Computed values

| crystal | case | theory | remark | result |
|---|---|---|---|---|
| otherwise Cl-terminated Si(001)-(2×1) | reaction Si2Cl6(g) → Si2Cl5* + Cl* (dissociative adsorption) at the two atoms of one dimer (bare Si and bare Si), calculated in a cell of 2.36 square nanometers | transition-state theory on HSE06-D3(BJ)//r2SCAN+rVV10 with a ωB97M-V cluster correction | r2SCAN+rVV10 missed its lab check on barriers | log10 of the rate of crossing the barrier in s⁻¹ (from the gas at 1 Torr, per free site, 400 °C) 0.5; log10 of the rate of crossing the barrier in s⁻¹ (from the gas at 1 Torr, per free site, 600 °C) 0.5; log10 of the rate of crossing the barrier in s⁻¹ (from the gas at 1 Torr, per free site, 800 °C) 0.5; log10 of the rate of crossing the barrier in s⁻¹ (from the gas at 1 Torr, per free site, 1000 °C) 0.5; log10 of the rate constant of crossing the barrier in s⁻¹ (from the adsorbed state, 400 °C) 7.1; log10 of the rate constant of crossing the barrier in s⁻¹ (from the adsorbed state, 600 °C) 8.3 |
| amorphous SiO2 with 4.1 F per nm² | etch step (*O)SiF3 + CHF3(g) → *OCHF2 + SiF4(g) (CHF3 breaking the last Si-O back bond; once the site has reacted with 2 HF), at the Si that starts bonded to F at 1.56, F at 1.57, F at 1.57 and O at 1.60 Å, whose 1.60 Å bond breaks, 1.45 nm² cell | transition-state theory on HSE06-D3(BJ)//r2SCAN+rVV10 | r2SCAN+rVV10 missed its lab check on barriers; a lower path may exist; one patch of a glass that a learned potential made; one site of one small amorphous model; the surface is metastable, as it has a lower form | log10 of the rate of crossing the barrier in s⁻¹ (from the gas at 1 Torr, per free site, 25 °C) -51.6; log10 of the rate of crossing the barrier in s⁻¹ (from the gas at 1 Torr, per free site, 250 °C) -29.0; log10 of the rate of crossing the barrier in s⁻¹ (from the gas at 1 Torr, per free site, 600 °C) -16.8; log10 of the rate constant of crossing the barrier in s⁻¹ (from the adsorbed state, 25 °C) -44.8; log10 of the rate constant of crossing the barrier in s⁻¹ (from the adsorbed state, 250 °C) -20.9; log10 of the rate constant of crossing the barrier in s⁻¹ (from the adsorbed state, 600 °C) -8.1 |
| β-Si3N4(0001) with 6.0 × 10¹⁴ Si-H and 6.0 × 10¹⁴ NH cm⁻² | etch step (*N)2(*NH)SiH + H2O(g) → (*N)2(*NH)Si(OH) + H2(g) (H2O replacing H), computational cell spanning 1.50 nm² in the surface plane | transition-state theory on r2SCAN+rVV10 | this method missed its lab check on barriers | log10 of the rate of crossing the barrier in s⁻¹ (from the gas at 1 Torr, per free site, 25 °C) -19.2; log10 of the rate of crossing the barrier in s⁻¹ (from the gas at 1 Torr, per free site, 250 °C) -10.4; log10 of the rate of crossing the barrier in s⁻¹ (from the gas at 1 Torr, per free site, 600 °C) -5.6; log10 of the rate constant of crossing the barrier in s⁻¹ (from the adsorbed state, 25 °C) -15.2; log10 of the rate constant of crossing the barrier in s⁻¹ (from the adsorbed state, 250 °C) -3.9; log10 of the rate constant of crossing the barrier in s⁻¹ (from the adsorbed state, 600 °C) 2.1 |
| slab of Ge(110) whose top-layer atoms are each capped with one H | etch step (*Ge)(*GeH)2GeCl + H2O(g) → (*Ge)(*GeH)GeCl(OH) + *GeH2 (H2O breaking the Ge-Ge chain bond), computational cell spanning 1.36 nm² in the surface plane | transition-state theory on RPBE//r2SCAN+rVV10 | r2SCAN+rVV10 missed its lab check on barriers | log10 of the rate of crossing the barrier in s⁻¹ (from the gas at 1 Torr, per free site, 25 °C) -42.8; log10 of the rate of crossing the barrier in s⁻¹ (from the gas at 1 Torr, per free site, 250 °C) -23.4; log10 of the rate of crossing the barrier in s⁻¹ (from the gas at 1 Torr, per free site, 600 °C) -12.9 |